Computed values

compound & functional & remark & step-edge diffusion hop rate per path along the lower side of the step at 25 °C [s⁻¹] & step-edge diffusion hop rate per path along the lower side of the step at 100 °C [s⁻¹] & step-edge diffusion hop rate per path along the lower side of the step at 250 °C [s⁻¹] \\
\hline
adsorbed Hf monomer at a type-B step (triangular microfacet) on Al(111) & transition-state theory on PBEsol with r2SCAN+rVV10's prefactor & the same calculation in r2SCAN+rVV10 missed its lab check on barriers; the adatom is metastable, as it's lower once it enters or rearranges the surface; the prefactor is assumed, and may be tenfold off & 3.2e+09 & 1.1e+10 & 4.9e+10 \\